Computed values

Within DD-r2SCAN, an As$_{\mathrm{Ge}}$-Vac$_{\mathrm{O}}$ pair in rutile germanium dioxide (ground-state structure at each charge state q) (remark: not checked against measurements) is found to have a lowest principal value of the force dipole tensor at defect charge q = +1, Fermi level at the top of the valence band (positive when it dilates the crystal) of -2.2 eV, an intermediate principal value of the force dipole tensor (elastic dipole, positive for dilation of the crystal) in the +1 charge state, E$_F$ at the valence band top of 2.6 eV and an elastic dipole tensor, max. principal value (q = +1, E$_F$ at VBM, > 0 for expansion) of 13.8 eV.
Within DD-r2SCAN, a C$_{\mathrm{Si}}$-O$_{\mathrm{i}}$ pair in quartz (silica) in P3$_2$21 (ground-state structure at each charge state q) (remark: not checked against measurements) is found to have a lowest eigenvalue of the elastic dipole tensor in charge state 0 (positive for lattice expansion) of -9.6 eV, an intermediate eigenvalue of the elastic dipole tensor in charge state 0 (positive for lattice expansion) of -5.4 eV and a largest principal value of the elastic dipole tensor in charge state 0 (positive for lattice expansion) of 10.6 eV.
Ge$_{\mathrm{N}}$ in gallium nitride (ground-state structure at each charge state q) was studied in DD-r2SCAN (remark: not checked against measurements), where its lowest eigenvalue of the elastic dipole tensor in charge state 0 (positive for lattice expansion) equals 18.2 eV, its intermediate eigenvalue of the elastic dipole tensor in charge state 0 (positive for lattice expansion) equals 25.0 eV and its largest principal value of the elastic dipole tensor in charge state 0 (positive for lattice expansion) equals 27.1 eV.
A F$_{\mathrm{O}}$-N$_{\mathrm{O}}$ pair in zinc oxide (ground-state structure at each charge state q) was studied in HSE06 (remark: not checked against measurements), where its lowest principal value of the force dipole tensor at defect charge q = +1, Fermi level at the top of the valence band (positive when it dilates the crystal) equals 4.1 eV, its intermediate principal value of the force dipole tensor (elastic dipole, positive for dilation of the crystal) in the +1 charge state, E$_F$ at the valence band top equals 6.5 eV and its elastic dipole tensor, max. principal value (q = +1, E$_F$ at VBM, > 0 for expansion) equals 8.3 eV.
Within DD-r2SCAN, a N$_{\mathrm{C}}$-O$_{\mathrm{C}}$ pair in 4H-silicon carbide (ground-state structure at each charge state q) (remark: not checked against measurements) is found to have a lowest principal value of the force dipole tensor at defect charge q = +1, Fermi level at the top of the valence band (positive when it dilates the crystal) of -15.4 eV, an intermediate principal value of the force dipole tensor (elastic dipole, positive for dilation of the crystal) in the +1 charge state, E$_F$ at the valence band top of -3.9 eV and an elastic dipole tensor, max. principal value (q = +1, E$_F$ at VBM, > 0 for expansion) of 22.4 eV.
Ru$_{\mathrm{Zr}}$ in monoclinic zirconia in P2$_1$/c (ground-state structure at each charge state q) was studied in HSE06 (remark: the supercell may bias an open shell's anisotropy; not checked against measurements), where its lowest principal value of the force dipole tensor at defect charge q = +1, Fermi level at the top of the valence band (positive when it dilates the crystal) equals -13.6 eV, its intermediate principal value of the force dipole tensor (elastic dipole, positive for dilation of the crystal) in the +1 charge state, E$_F$ at the valence band top equals -2.8 eV and its elastic dipole tensor, max. principal value (q = +1, E$_F$ at VBM, > 0 for expansion) equals 4.3 eV.
A Zr$_{\mathrm{Ag}}$-Vac$_{\mathrm{Ag}}$ pair in silver (ground-state configuration along the migration path) was studied in RPBE (remark: a rival form or path lies close; the same calculation in PBEsol missed its lab check), where its lowest principal elastic dipole moment (positive sign: defect expands the lattice) equals -0.2 eV, its middle principal value of the elastic dipole tensor P$_{ij}$ (positive = expands the crystal) equals -0.1 eV and its P$_1$ (elastic dipole principal values ordered P$_1$ ≥ P$_2$ ≥ P$_3$, positive for dilatation of the crystal) equals -0.1 eV.
Within HSE06, a Vac$_{\mathrm{S}}$-Vac$_{\mathrm{S}}$ pair in zinc-blende ZnS in F$\bar{4}$3m (ground-state structure at each charge state q) (remark: not checked against measurements) is found to have a lowest principal value of the force dipole tensor at defect charge q = -2, Fermi level at the top of the valence band (positive when it dilates the crystal) of -23.1 eV, an intermediate principal value of the force dipole tensor (elastic dipole, positive for dilation of the crystal) in the -2 charge state, E$_F$ at the valence band top of -19.3 eV and an elastic dipole tensor, max. principal value (q = -2, E$_F$ at VBM, > 0 for expansion) of -13.1 eV.
C$_{\mathrm{i}}$ in silicon (ground-state structure at each charge state q) was studied in HSE06, where its lowest principal value of the force dipole tensor at defect charge q = +1, Fermi level at the top of the valence band (positive when it dilates the crystal) equals -3.7 eV, its intermediate principal value of the force dipole tensor (elastic dipole, positive for dilation of the crystal) in the +1 charge state, E$_F$ at the valence band top equals 6.3 eV and its elastic dipole tensor, max. principal value (q = +1, E$_F$ at VBM, > 0 for expansion) equals 14.7 eV.
Within HSE06, a F$_{\mathrm{O}}$-Vac$_{\mathrm{O}}$ pair in o-hafnium oxide in Pca2$_1$ (ground-state configuration along the migration path) (remark: the pair may not be bound; a rival form or path lies close; not checked against measurements) is found to have a lowest principal value of the force dipole tensor at defect charge q = +3, Fermi level at the top of the valence band (positive when it dilates the crystal) of -3.5 eV, an intermediate principal value of the force dipole tensor (elastic dipole, positive for dilation of the crystal) in the +3 charge state, E$_F$ at the valence band top of 5.3 eV and an elastic dipole tensor, max. principal value (q = +3, E$_F$ at VBM, > 0 for expansion) of 7.8 eV.
A Vac$_{\mathrm{Zr}}$-H$_{\mathrm{i}}$ pair in zircon (ZrSiO$_4$) (ground-state structure at each charge state q) was studied in r2SCAN (remark: not checked against measurements), where its lowest principal value of the force dipole tensor at defect charge q = -1, Fermi level at the top of the valence band (positive when it dilates the crystal) equals -2.7 eV, its intermediate principal value of the force dipole tensor (elastic dipole, positive for dilation of the crystal) in the -1 charge state, E$_F$ at the valence band top equals 8.7 eV and its elastic dipole tensor, max. principal value (q = -1, E$_F$ at VBM, > 0 for expansion) equals 13.2 eV.
Within DD-r2SCAN, Ru$_{\mathrm{Si}}$ in zinc-blende SiGe (atomically ordered alloy, global-minimum geometry for each charge state q) (remark: the same atoms are lower as another defect; not checked against measurements) is found to have a lowest principal value of the force dipole tensor at defect charge q = -1, Fermi level at the top of the valence band (positive when it dilates the crystal) of -2.8 eV, an intermediate principal value of the force dipole tensor (elastic dipole, positive for dilation of the crystal) in the -1 charge state, E$_F$ at the valence band top of -2.3 eV and an elastic dipole tensor, max. principal value (q = -1, E$_F$ at VBM, > 0 for expansion) of 5.0 eV.